Computed values

## Al$_2$AsInNP (Pm, monoclinic), periodic 1/1 multilayer
PET-MAD-S 1.6 (machine-learned potential) results
polycrystalline shear modulus in the Voigt-Reuss-Hill approximation: 45.32 GPa
aggregate Young's modulus Y (VRH): 116.0 GPa
Poisson's ratio (Voigt–Reuss–Hill average): 0.280
hardness (Vickers, empirical estimate): 6.843 GPa
polycrystalline P-wave velocity: 5.990 km/s
polycrystalline shear wave velocity: 3.313 km/s

## AsIn$_3$Sb$_2$ (F222, orthorhombic)
DFT (PBEsol) results
ΔH$_f$: 0.00 eV per atom

## HfMn2As2 (I4/mmm)
DFT (LDA) results
D(E) averaged from about 0.4 eV below to about 0.4 eV above E$_F$: 0.829 states/eV per atom

## Mg3ZnS2Te2 (Pmm2)
DFT (PBEsol) results
CBM effective mass: 0.21 m0